First-principles data

Formula	Symmetry	Case	measured	Method	Remark	Result
ZnCdMg2O4	P3m1, trigonal	(11-20) facet, thickness t = 6.7 Å	-	PBE	-	electron affinity 4.05 eV
ordered Ge0.5Si0.5C	R3m, rhombohedral	-	-	LDA	-	calculated smallest direct gap 2.695 eV
PtZrSi2	Pmn21, orthorhombic	(100) facet, thickness t = 4.1 Å	-	LDA	-	mean nearest-neighbour (NN) spacing 2.490 Å; extent of the slab's atomic coordinates along the surface normal 2.289 Å; shortest nearest-neighbor distance 2.406 Å
yttrium(III) oxide	P-421c, tetragonal	(001) facet, thickness t = 11.7 Å	Y2O3 (Ia-3): electron affinity = 1.84 eV	SCAN	-	electron affinity 1.40 eV
BiSbSeTe2	Pm, monoclinic	2D sheet, layer count 1	-	LDA	doubtful	electron affinity 4.66 eV
In3Al5N8	P3m1	neutral N vacancy (site 2 of 8), 48-atom cell, from the pure elements	-	PBEsol	-	ΔE_f 0.88 eV
ordered Ga0.5Al0.5As	P3m1, trigonal	Ti-on-Ga substitution (site 3 of 3), sublattice concentration 1/9	-	PBEsol	-	ΔE_sub 0.63 eV
AlAgLi2N2	Pmn21, orthorhombic	-	-	PBE	-	enthalpy of formation -0.41 eV/atom
AgAl	P4/mmm, tetragonal	-	-	r²SCAN	-	density of states within about 0.4 eV of the Fermi energy 0.294 states/eV per atom
LiH2N	C2, monoclinic	neutral N vacancy, 32-atom simulation cell	-	PBEsol	-	net magnetic moment of the simulation cell (spin only) 1 μ_B; largest single-site spin moment (m_max) 0.058 μ_B
B2 iron rhodium	-	(110) facet, thickness t = 12.8 Å	-	PBEsol	-	net magnetic moment μ 2.13 Bohr magnetons per atom
scheelite hafnium germanate	-	(001) facet, thickness t = 7.9 Å	-	PBE0@PBE	-	electron affinity 3.13 eV
indium sesquioxide	P3121, trigonal	(0001) facet, thickness t = 7.4 Å	In2O3 (Ia-3): ionisation energy = 8.15 eV	PBE	-	IP 6.76 eV
AlInPAs	R3m, rhombohedral	(11-20) facet, thickness t = 8.1 Å	-	PBE+D3(BJ)	-	electron affinity 3.88 eV
marcasite iron ditelluride	Pnnm, orthorhombic	(010) facet, thickness t = 12.5 Å	-	RPBE	doubtful	vacuum work function 4.62 eV
Ti2FeCo	P4/mmm	-	-	PBEsol	doubtful: it includes the strain energy of another functional's geometry	enthalpy of mixing ΔH_mix from the Pm-3m end members TiFe and TiCo 3.898 meV atom⁻¹
wurtzite aluminum monophosphide	P63mc, hexagonal	neutral P-on-Al antisite defect, 36-atom simulation cell	undoped AlP (F-43m): band gap = 2.45 eV (300 K, indirect)	r2SCAN0	doubtful	calculated largest gap near E_F 1.828 eV
monoclinic aluminum orthoniobate	-	(100) facet, thickness t = 17.4 Å	-	PBEsol	-	calculated bandgap 3.20 eV
AlGa2PAs2	Imm2, orthorhombic	-	-	PET-MAD-S 1.6 (machine-learned potential)	-	mean atomic volume 22.0 Å^3/atom
Al2GaP3	P3m1, trigonal	Si-on-P substitution (next to 1 Al and 3 Ga), 16.7% Si substitution	-	r²SCAN	doubtful	net magnetic moment of the simulation cell (spin only) 0.306 μ_B; largest single-site spin moment (m_max) 0.084 μ_B
GaIn5N6	Cm, monoclinic	-	-	MACE-MPA-0 (machine-learned potential)	-	enthalpy of formation -0.03 eV/atom
Rh6MgP4	P-6m2, hexagonal	As-on-P substitution (9-fold site), sublattice concentration 1/12	-	SCAN	doubtful: it includes the strain energy of another functional's geometry	ΔE_sub 0.59 eV
ordered Ta0.5Nb0.5N	Imm2, orthorhombic	S-on-N substitution (next to 4 Nb and 2 Ta), sublattice concentration 1/16	-	r²SCAN	-	lattice parameter a 2.971 Å; unit-cell edge length b 11.62 Å; unit-cell edge length c 5.145 Å; average of the 6 shortest interatomic distances from the doping site 2.336 Å; per-atom volume change ΔV/V_0 2.665 %
Au4Pb2As3Sb	Cm	-	-	PBE	-	density of states within about 0.4 eV of the Fermi energy 0.415 states/eV per atom
fcc elemental tin	-	(110) facet, thickness t = 8.5 Å	-	BLYP	-	density of states within about 0.2 eV of the Fermi energy 0.659 states/eV per atom
FeNaCs2F6	Fm-3m, cubic	(110) facet, thickness t = 6.1 Å	-	PBEsol	-	IP 5.63 eV
BN	F-43m	(110) surface, 5.1 Å film	-	PBEsol	-	IP 6.52 eV
CoAl	-	(100) film, about 8 Å thick (on the ordered crystal's own axes), with Ge for the outermost Al	-	WC	-	net magnetic moment μ 0.31 Bohr magnetons per atom
rock-salt calcium monotelluride	Fm-3m, cubic	-	-	PET-OMat-S (machine-learned potential)	-	ω_max(Γ) of the simulation cell 160.1 1/cm
zinc-blende GaAs	F-43m	-	band gap = 1.42 eV (cubic, direct)	rev-vdW-DF2	-	calculated bandgap 0.00 eV
antifluorite diiridium phosphide	-	(111) facet, thickness t = 16.1 Å	-	RPBE	doubtful: it includes the strain energy of another functional's geometry	specific surface energy 1.92 J/m2
ordered MoS1.75Se0.25	Cm, monoclinic	Cr-on-Mo substitution (site 1 of 4), 12.5% Cr substitution	-	optB88-vdW	doubtful	calculated largest gap near E_F 0.529 eV; calculated E_gap (HOMO-LUMO) 0.529 eV